Relaxed structures from a DFT study of N on C's site at the C core of the 30° Shockley partial in SiC (F-43m)

They can include metastable forms and reference structures, such as a clean host or a free molecule. Learned potentials proposed many of the starting structures, and made any amorphous part.

The defect in the dipole's cell (C287NSi288, charge -1), relaxed in r2SCAN:
576
Lattice="16.4965 -15.1155 0.7512 15.6266 15.1155 -0.6638 0 0 12.3218" pbc="T T T"
C 9.608 7.226 -0.272
Si 20.342 5.355 -0.165
C 20.324 7.235 -0.17
Si 11.404 7.851 -0.189
Si 22.093 7.88 -0.226
C 11.424 9.747 -0.167
C 16.854 2.198 -0.054
Si 13.262 2.819 -0.09
Si 18.617 2.834 -0.079
C 13.221 4.708 -0.142
C 18.574 4.718 -0.123
Si 15.002 5.337 -0.121
C 14.988 7.225 -0.131
Si 16.77 7.855 -0.127
C 16.778 9.742 -0.101
Si 13.221 10.37 -0.106
Si 18.56 10.373 -0.122
C 18.591 12.258 -0.068
Si 11.598 0.298 0.044
C 13.268 12.261 -0.034
Si 15.07 12.898 -0.014
C 9.863 -0.342 0.108
Si 9.95 -2.217 0.221
Si 20.632 -2.188 0.179
C 22.52 -5.335 0.318
C 24.321 -2.761 0.334
Si 8.229 -4.734 0.371
Si 24.315 -4.684 0.388
C 8.209 -2.872 0.366
C 6.459 -5.368 0.456
Si 4.749 -2.219 0.544
Si 26.149 -2.175 0.654
C 4.851 -0.332 0.671
Si 3.117 0.308 0.742
C 31.679 -0.322 0.851
Si 29.928 0.317 0.901
C 3.25 2.204 0.915
C 26.302 -0.286 0.956
Si 5.073 2.801 0.973
Si 26.523 2.896 1.138
C 5.102 4.704 1.06
C 26.545 4.767 1.169
Si 6.906 5.31 1.187
Si 8.708 7.868 1.241
C 8.746 2.115 1.326
C 24.751 2.349 1.258
C 10.514 4.687 1.329
Si 22.994 5.397 1.287
C 22.982 7.264 1.295
Si 10.545 2.785 1.386
Si 21.271 2.85 1.402
C 15.903 4.711 1.427
C 21.236 4.733 1.366
Si 12.307 5.324 1.381
Si 17.678 5.343 1.417
C 12.302 7.22 1.366
C 17.66 7.227 1.409
Si 14.091 7.849 1.406
Si 19.436 7.86 1.382
C 14.107 9.741 1.434
C 19.435 9.741 1.405
Si 15.896 10.371 1.449
C 23.087 -0.309 1.491
C 14.178 2.194 1.471
C 19.516 2.207 1.465
Si 15.948 2.825 1.473
C 15.939 12.261 1.511
Si 17.732 12.898 1.498
C 12.511 -0.325 1.605
C 17.845 -0.317 1.582
Si 8.904 0.242 1.623
Si 14.268 0.308 1.574
Si 19.6 0.321 1.55
Si 24.727 0.53 1.593
C 14.4 -12.902 1.695
Si 16.186 -12.273 1.675
C 16.231 -10.382 1.733
Si 18.019 -9.757 1.745
Si 16.22 -4.719 1.737
C 16.174 -2.834 1.686
Si 12.598 -2.208 1.697
Si 17.942 -2.203 1.683
Si 12.69 -9.735 1.779
C 12.691 -7.855 1.795
C 18.032 -7.865 1.766
Si 14.465 -7.23 1.765
Si 19.821 -7.242 1.801
C 14.447 -5.347 1.75
C 19.812 -5.349 1.781
Si 10.883 -4.724 1.808
Si 21.598 -4.714 1.829
C 10.845 -2.847 1.765
C 21.557 -2.824 1.764
Si 23.334 -2.159 1.785
C 23.416 -7.89 1.919
Si 9.131 -7.229 1.889
C 9.116 -5.357 1.897
Si 7.348 -2.246 1.94
C 25.22 -5.333 1.965
Si 5.583 -4.744 2.018
N 7.351 -0.489 1.976
Si 27.026 -4.728 2.113
C 5.594 -2.868 2.063
C 27.065 -2.834 2.189
Si 5.802 0.258 2.23
Si 28.884 -2.217 2.265
C 2.21 -0.323 2.273
Si 0.456 0.314 2.323
C 29.028 -0.322 2.418
Si 27.296 0.324 2.505
C 5.983 2.146 2.523
C 27.377 2.225 2.646
Si 25.66 5.391 2.729
Si 7.803 2.74 2.791
Si 23.89 2.952 2.825
C 7.809 4.661 2.769
C 23.876 4.804 2.815
Si 9.602 5.313 2.842
C 9.607 7.224 2.809
C 22.163 2.227 2.941
C 13.218 4.704 2.939
Si 20.343 5.353 2.914
C 14.987 7.223 2.949
C 20.324 7.233 2.91
Si 11.402 7.851 2.892
Si 22.095 7.873 2.855
C 11.42 9.749 2.914
Si 22.223 0.333 3.041
C 11.481 2.177 2.966
C 16.856 2.198 3.023
Si 13.261 2.815 2.99
Si 18.618 2.833 3
C 18.574 4.717 2.956
Si 15 5.335 2.96
Si 16.769 7.853 2.954
C 16.777 9.741 2.98
Si 13.217 10.371 2.976
Si 18.558 10.371 2.963
C 13.26 12.263 3.048
C 18.592 12.258 3.018
C 15.189 -0.32 3.121
C 20.487 -0.31 3.118
Si 11.59 0.292 3.131
Si 16.942 0.312 3.106
Si 15.061 12.898 3.066
C 17.062 -12.905 3.202
Si 18.862 -12.281 3.214
C 13.51 -2.84 3.237
C 18.855 -2.833 3.248
Si 15.269 -2.205 3.211
C 9.825 -0.353 3.213
Si 13.529 -12.265 3.253
C 13.567 -10.376 3.303
C 18.906 -10.386 3.284
Si 20.705 -9.771 3.339
Si 15.347 -9.75 3.281
C 15.355 -7.861 3.301
Si 11.801 -7.232 3.346
Si 17.136 -7.235 3.302
C 11.785 -5.356 3.334
C 17.122 -5.347 3.286
Si 13.55 -4.721 3.289
Si 18.902 -4.721 3.304
Si 9.953 -2.227 3.316
Si 20.629 -2.194 3.264
C 10.03 -7.859 3.403
C 20.722 -7.869 3.356
Si 22.517 -7.244 3.431
C 22.522 -5.332 3.398
C 24.33 -2.751 3.411
C 6.458 -5.372 3.54
Si 8.228 -4.742 3.463
Si 24.318 -4.68 3.467
C 8.2 -2.857 3.478
Si 4.752 -2.232 3.647
Si 26.178 -2.186 3.731
C 4.891 -0.341 3.768
Si 3.126 0.305 3.831
C 31.659 -0.321 3.929
C 26.416 -0.318 4.047
Si 29.909 0.317 3.987
Si 24.772 0.528 3.957
C 3.252 2.201 3.997
Si 5.069 2.804 4.061
C 5.102 4.705 4.136
Si 26.536 2.903 4.221
C 26.55 4.771 4.248
C 24.779 2.343 4.342
Si 6.904 5.313 4.269
Si 8.707 7.869 4.321
C 8.748 2.12 4.415
C 10.516 4.688 4.411
C 21.234 4.731 4.446
Si 22.992 5.393 4.375
C 12.301 7.22 4.445
C 22.983 7.257 4.377
C 14.184 2.194 4.549
C 19.513 2.206 4.545
Si 10.548 2.787 4.471
Si 21.267 2.849 4.485
C 15.904 4.711 4.507
Si 12.308 5.325 4.462
Si 17.678 5.341 4.497
C 17.657 7.223 4.49
Si 14.091 7.848 4.486
Si 19.432 7.852 4.463
C 14.105 9.739 4.513
C 19.428 9.73 4.488
Si 15.892 10.37 4.53
C 23.195 -0.273 4.597
Si 14.288 0.308 4.642
Si 19.589 0.321 4.639
Si 15.952 2.825 4.551
C 15.93 12.259 4.589
Si 17.718 12.898 4.578
C 12.545 -0.33 4.664
C 17.839 -0.318 4.664
C 14.393 -12.902 4.775
Si 16.181 -12.272 4.754
C 16.228 -10.381 4.813
Si 18.017 -9.754 4.825
C 18.032 -7.862 4.846
Si 14.465 -7.23 4.845
C 14.447 -5.347 4.831
Si 16.22 -4.719 4.818
C 10.868 -2.866 4.834
C 16.173 -2.834 4.766
C 21.573 -2.81 4.844
Si 12.615 -2.215 4.77
Si 17.94 -2.203 4.764
Si 8.926 0.245 4.805
Si 12.693 -9.733 4.86
C 12.692 -7.855 4.876
Si 19.822 -7.239 4.882
C 19.815 -5.343 4.862
Si 10.893 -4.742 4.881
Si 21.604 -4.707 4.91
Si 23.362 -2.141 4.873
C 23.415 -7.888 4.999
Si 9.139 -7.254 4.959
C 9.134 -5.396 4.958
C 25.218 -5.332 5.045
Si 5.575 -4.764 5.107
Si 7.342 -2.304 5.108
Si 27.023 -4.729 5.198
C 5.576 -2.9 5.16
C 27.059 -2.835 5.282
C 2.184 -0.322 5.339
Si 28.875 -2.21 5.352
Si 0.441 0.315 5.393
Si 5.711 0.283 5.399
C 29 -0.315 5.517
Si 27.247 0.337 5.604
C 5.953 2.173 5.614
C 7.339 -0.497 5.678
C 27.374 2.231 5.732
C 7.807 4.667 5.849
Si 25.658 5.384 5.811
Si 7.798 2.748 5.875
Si 23.895 2.907 5.895
C 23.88 4.777 5.891
Si 9.603 5.316 5.923
C 9.607 7.227 5.888
Si 22.093 7.863 5.936
C 11.502 2.183 6.042
C 22.159 2.226 6.017
C 13.224 4.709 6.018
C 18.573 4.715 6.038
Si 15.004 5.337 6.04
Si 20.341 5.349 5.995
C 14.987 7.224 6.03
C 20.322 7.226 5.991
Si 11.403 7.851 5.973
Si 16.767 7.852 6.035
C 11.422 9.746 5.994
Si 18.55 10.366 6.043
Si 22.257 0.344 6.104
C 16.856 2.198 6.105
Si 13.273 2.822 6.068
Si 18.618 2.832 6.081
C 16.771 9.737 6.06
Si 13.217 10.369 6.055
C 18.567 12.25 6.097
C 13.262 12.26 6.126
Si 15.06 12.898 6.146
C 15.187 -0.32 6.206
C 20.502 -0.304 6.183
Si 11.671 0.295 6.193
Si 16.941 0.312 6.189
C 17.056 -12.903 6.28
Si 13.525 -12.265 6.337
Si 18.857 -12.277 6.296
C 13.511 -2.839 6.321
C 18.857 -2.83 6.327
Si 15.27 -2.205 6.294
Si 20.632 -2.188 6.34
C 9.978 -0.368 6.257
C 13.565 -10.375 6.385
C 18.904 -10.384 6.362
Si 20.704 -9.773 6.421
Si 15.346 -9.749 6.363
C 15.354 -7.86 6.382
C 20.721 -7.871 6.436
Si 11.8 -7.235 6.429
Si 17.136 -7.234 6.383
C 11.785 -5.358 6.418
C 17.122 -5.346 6.367
Si 13.551 -4.722 6.371
Si 18.903 -4.719 6.384
Si 9.992 -2.257 6.383
C 10.028 -7.865 6.488
Si 22.515 -7.245 6.512
C 22.519 -5.334 6.479
Si 8.259 -4.82 6.527
Si 24.314 -4.683 6.549
C 8.279 -3.002 6.521
C 24.32 -2.761 6.495
C 6.465 -5.391 6.618
Si 4.71 -2.227 6.724
Si 26.149 -2.174 6.815
C 4.736 -0.336 6.852
Si 3.046 0.315 6.922
C 31.662 -0.321 7.006
C 26.302 -0.285 7.117
Si 29.918 0.318 7.058
C 3.231 2.209 7.082
Si 5.06 2.806 7.151
C 5.098 4.707 7.224
Si 26.522 2.896 7.3
C 26.544 4.767 7.333
C 7.375 -0.511 7.428
C 24.75 2.349 7.419
Si 6.904 5.313 7.352
Si 22.994 5.389 7.449
Si 8.707 7.87 7.402
C 8.788 2.14 7.475
Si 10.567 2.804 7.544
C 10.526 4.7 7.488
C 21.235 4.729 7.527
Si 12.314 5.332 7.542
C 12.304 7.225 7.526
C 22.985 7.253 7.457
Si 19.434 7.855 7.542
C 14.187 2.197 7.631
C 19.516 2.206 7.627
Si 15.954 2.827 7.633
Si 21.271 2.847 7.563
C 15.906 4.712 7.588
Si 17.679 5.342 7.578
C 17.659 7.225 7.57
Si 14.092 7.851 7.567
C 14.104 9.741 7.595
C 19.432 9.733 7.563
Si 15.89 10.37 7.611
C 17.845 -0.317 7.746
C 23.087 -0.309 7.653
Si 9.013 0.258 7.72
Si 14.291 0.31 7.735
Si 19.599 0.321 7.713
C 15.924 12.258 7.672
Si 17.71 12.898 7.662
Si 16.179 -12.27 7.835
C 16.174 -2.833 7.849
Si 17.942 -2.203 7.845
C 12.55 -0.326 7.762
Si 24.727 0.53 7.754
C 14.395 -12.901 7.855
C 16.228 -10.38 7.893
Si 18.016 -9.754 7.906
Si 12.69 -9.735 7.942
C 18.03 -7.863 7.927
Si 14.464 -7.23 7.927
C 14.447 -5.347 7.914
C 19.811 -5.347 7.942
Si 16.22 -4.719 7.9
C 10.873 -2.863 7.925
C 21.556 -2.823 7.925
Si 12.618 -2.211 7.858
Si 23.333 -2.159 7.947
C 12.69 -7.856 7.96
Si 19.82 -7.241 7.963
Si 10.893 -4.74 7.969
Si 21.598 -4.714 7.991
Si 7.374 -2.31 8.012
C 23.415 -7.887 8.08
Si 9.141 -7.257 8.052
C 9.138 -5.405 8.056
C 25.219 -5.331 8.125
Si 5.581 -4.755 8.177
C 5.592 -2.887 8.21
Si 27.025 -4.728 8.274
Si 5.813 0.247 8.341
C 27.064 -2.834 8.351
Si 28.882 -2.216 8.427
C 2.15 -0.324 8.433
Si 0.422 0.317 8.485
C 29.026 -0.322 8.581
Si 27.295 0.324 8.668
C 5.992 2.145 8.677
C 27.376 2.225 8.809
Si 7.822 2.738 8.945
C 7.814 4.665 8.924
Si 25.66 5.392 8.898
Si 23.89 2.951 8.988
C 23.876 4.803 8.979
Si 9.607 5.318 9.001
C 9.609 7.229 8.968
Si 22.096 7.872 9.013
C 11.496 2.187 9.122
C 22.163 2.226 9.104
Si 13.269 2.821 9.149
C 13.224 4.71 9.099
C 18.575 4.717 9.118
Si 15.004 5.337 9.12
Si 20.343 5.353 9.075
C 14.989 7.225 9.11
C 20.325 7.231 9.07
Si 11.404 7.854 9.053
Si 16.77 7.854 9.115
C 16.776 9.74 9.139
C 11.42 9.751 9.075
Si 13.217 10.372 9.138
Si 18.557 10.372 9.12
Si 22.223 0.334 9.203
C 16.856 2.199 9.186
Si 18.618 2.833 9.162
C 13.258 12.264 9.211
C 18.586 12.256 9.168
Si 15.058 12.899 9.23
C 9.874 -0.346 9.314
C 15.187 -0.319 9.292
C 20.486 -0.309 9.281
Si 11.614 0.299 9.269
Si 16.941 0.313 9.273
C 17.049 -12.902 9.364
Si 13.527 -12.265 9.416
Si 18.85 -12.274 9.378
C 18.901 -10.381 9.445
Si 15.346 -9.749 9.444
C 17.121 -5.347 9.449
C 13.51 -2.837 9.407
C 18.855 -2.832 9.41
Si 15.269 -2.204 9.378
Si 20.629 -2.194 9.426
C 13.566 -10.375 9.467
Si 20.702 -9.769 9.503
C 15.354 -7.86 9.464
C 20.721 -7.868 9.517
Si 11.8 -7.23 9.513
Si 17.136 -7.235 9.464
C 11.784 -5.354 9.504
Si 13.55 -4.719 9.455
Si 18.902 -4.72 9.466
Si 9.959 -2.226 9.451
C 10.03 -7.859 9.578
Si 22.516 -7.243 9.593
C 22.522 -5.331 9.559
Si 8.239 -4.756 9.595
Si 24.318 -4.68 9.628
C 8.229 -2.897 9.566
C 24.33 -2.75 9.572
C 6.463 -5.376 9.694
Si 4.747 -2.22 9.788
Si 26.178 -2.186 9.893
C 4.82 -0.336 9.872
Si 3.095 0.308 9.964
C 31.653 -0.321 10.101
Si 24.773 0.529 10.12
C 26.417 -0.318 10.21
Si 29.906 0.317 10.154
C 3.245 2.205 10.151
Si 5.074 2.794 10.215
C 5.102 4.702 10.295
Si 26.536 2.904 10.385
C 26.55 4.773 10.414
Si 6.907 5.308 10.427
C 24.78 2.344 10.505
Si 22.992 5.399 10.537
C 22.982 7.265 10.54
Si 8.708 7.869 10.482
C 8.782 2.154 10.557
Si 10.557 2.804 10.626
Si 21.267 2.851 10.647
C 10.526 4.701 10.569
C 21.234 4.734 10.608
Si 12.312 5.332 10.622
C 12.306 7.225 10.606
Si 14.094 7.852 10.647
Si 19.434 7.857 10.622
C 19.432 9.734 10.643
C 14.181 2.196 10.712
C 19.512 2.207 10.708
Si 15.95 2.825 10.714
C 15.904 4.711 10.669
Si 17.678 5.342 10.658
C 17.659 7.225 10.65
C 14.108 9.742 10.674
Si 15.897 10.372 10.69
C 15.938 12.261 10.75
Si 17.731 12.899 10.735
C 12.514 -0.324 10.838
C 17.837 -0.317 10.829
C 23.196 -0.273 10.759
Si 8.923 0.266 10.826
Si 14.27 0.309 10.812
Si 19.588 0.322 10.802
C 14.391 -12.902 10.938
Si 16.179 -12.271 10.918
C 16.172 -2.834 10.932
Si 12.6 -2.207 10.936
Si 17.939 -2.203 10.927
C 16.228 -10.38 10.975
Si 18.017 -9.754 10.988
Si 12.693 -9.732 11.024
C 12.692 -7.853 11.042
C 18.032 -7.862 11.008
Si 14.465 -7.229 11.009
Si 19.822 -7.239 11.044
C 14.447 -5.346 10.996
C 19.815 -5.343 11.023
Si 10.883 -4.723 11.047
Si 16.219 -4.719 10.981
C 10.848 -2.846 11
C 21.574 -2.81 11.005
Si 23.363 -2.141 11.035
C 7.335 -0.464 10.976
Si 9.132 -7.23 11.13
C 9.118 -5.36 11.132
Si 21.604 -4.707 11.071
Si 7.344 -2.237 11.127
C 23.416 -7.89 11.159
C 25.218 -5.332 11.207
Si 5.578 -4.747 11.256
C 5.585 -2.888 11.294
Si 27.024 -4.729 11.36
C 27.06 -2.835 11.444
Si 5.796 0.268 11.442
Si 28.877 -2.21 11.515
C 2.203 -0.322 11.505
Si 0.454 0.314 11.56
C 29.003 -0.316 11.684
Si 27.249 0.337 11.768
C 5.97 2.167 11.761
C 27.376 2.23 11.895
Si 7.802 2.735 12.016
C 7.811 4.663 12.008
Si 25.656 5.394 11.974
Si 23.895 2.911 12.057
C 23.88 4.783 12.053
Si 9.603 5.315 12.081
C 11.488 2.185 12.206
C 22.16 2.228 12.178
C 20.503 -0.303 12.344
Si 22.257 0.345 12.266
C 17.061 -12.904 12.441
C 15.174 -0.319 12.37
Si 16.933 0.312 12.352
Si 13.527 -12.266 12.5
Si 18.862 -12.28 12.453
C 13.567 -10.376 12.547
C 18.906 -10.386 12.524
Si 15.347 -9.749 12.525
C 15.356 -7.861 12.544
Si 17.137 -7.235 12.544
C 17.123 -5.347 12.529
Si 13.546 -4.718 12.534
Si 18.904 -4.719 12.545
C 13.501 -2.835 12.484
C 18.858 -2.831 12.488
Si 15.262 -2.204 12.456
Si 20.707 -9.776 12.579
C 20.723 -7.873 12.597
Si 11.797 -7.226 12.591
C 11.777 -5.348 12.581
C 10.023 -7.849 12.653
Si 22.517 -7.247 12.672
